DFT results

Compound, System, Functional, Remark, Isotropic ¹⁷O hyperfine coupling [MHz], Principal ¹⁷O hyperfine value (smallest in size) [MHz], Principal ¹⁷O hyperfine value (middle in size) [MHz], Principal ¹⁷O hyperfine value (largest in size) [MHz]
Ga-Zn-O in the amorphous phase (Ga:Zn at. ratio 2:1), "O atom (neighbours Ga at 1.83 Å (which has 4 O), Ga at 1.83 Å (3 O), Zn at 1.97 Å (4 O); 2.88 Å from the defect) at an O vacancy (charge +1; the missing O was bonded to 2 Ga and 1 Zn; nearest metals Ga at 1.9 Å, Zn at 2.5 Å, Zn at 2.9 Å, Ga at 3.2 Å and Ga at 3.5 Å)", HSE06 on r²SCAN geometries, not checked against measurements; a learned potential made the glass; this form is never the stable one in HSE06, -76.0, -62.0, -63.0, -103
amorphous Ga-Zn oxide (Ga:Zn = 1:1), "O atom (neighbours Ga at 1.90 Å (which has 3 O), Ga at 1.95 Å (4 O), Zn at 1.99 Å (4 O), Zn at 2.15 Å (4 O); 1.58 Å from the defect) at an O vacancy (charge +1; the missing O was bonded to 2 Ga and 1 Zn; nearest metals Ga at 1.6 Å, Ga at 2.0 Å, Zn at 2.4 Å, Zn at 3.1 Å and Zn at 3.2 Å)", LAK on r²SCAN geometries, not checked against measurements; a learned potential made the glass; this form is never the stable one in HSE06, -49.6, -39.7, -40.0, -69.0
Ga2O3 (amorphous), "O atom (neighbours Ga at 1.85 Å (which has 4 O), Ga at 1.88 Å (3 O), Ga at 1.90 Å (5 O); 5.4 Å from the defect) at an O vacancy holding one H (charge 0; as H on metal; the missing O was bonded to 3 Ga; nearest metals Ga at 2.0 Å, Ga at 2.1 Å, Ga at 2.1 Å, Ga at 3.0 Å and Ga at 3.2 Å)", LAK on r²SCAN geometries, not checked against measurements; a learned potential made the glass; this form is never the stable one in HSE06, -45.6, -35.6, -35.8, -65.3
amorphous 2:1:2 indium-gallium-zinc oxide, "O atom (neighbours Ga at 1.84 Å (which has 4 O), In at 2.13 Å (4 O), In at 2.19 Å (6 O); 3.82 Å from the defect) at an O vacancy holding one H (charge 0; as H on metal; the missing O was bonded to 2 In and 1 Zn; nearest metals Zn at 1.8 Å, In at 2.2 Å, In at 2.3 Å, Zn at 2.9 Å and Ga at 3.5 Å)", LAK on r²SCAN geometries, not checked against measurements; a learned potential made the glass; it may ionize in a larger cell; this form is never the stable one in HSE06, -90.0, -79.0, -79.0, -112